Calculated properties

[hybrid DFT (HSE06)] TlAuS in Pnma: calculated direct gap Eg^dir = 1.54 eV
[hybrid DFT (HSE06)] Hg3Te2I2 in I213: calculated direct gap Eg^dir = 2.48 eV; vs experimental value: Hg3Te2I2 (C2/c): band gap = 1.93 eV (direct)
[hybrid DFT (HSE06)] LuSBr in P4/nmm: calculated direct gap Eg^dir = 0.98 eV
[PBE+U] Mn3Fe2O8 in C2/m: calculated direct gap Eg^dir = 1.40 eV
[hybrid DFT (HSE06)] NaSc(CO3)2 in R-3: calculated direct gap Eg^dir = 6.27 eV, D_calc = 2.77 g/cm3, decomposition energy ΔEd (compound minus competing phases) = -115 meV/atom
[hybrid DFT (HSE06)] Li4CaP2 in R-3m: calculated direct gap Eg^dir = 2.80 eV
[DFT (r2SCAN)] K3CuO3 in Cmcm: calculated direct gap Eg^dir = 0.89 eV
[HSEsol] Cs2GeI2Br4 in C2/m: calculated direct gap Eg^dir = 0.74 eV, calculated SOC-corrected band gap = 0.75 eV, D_calc = 4.47 g/cm3, decomposition energy ΔEd (compound minus competing phases) = 58 meV/atom
[hybrid DFT (HSE06)] zirconium phosphite in P-3m1: calculated direct gap Eg^dir = 6.07 eV
[hybrid DFT (HSE06)] Cs3OCl in Cmcm: calculated direct gap Eg^dir = 2.27 eV
[DFT (r2SCAN)] K3CoO2 in P42/mnm: calculated direct gap Eg^dir = 1.72 eV
[DFT-PBE] Rb2PtSe2 in Immm: calculated direct gap Eg^dir = 1.51 eV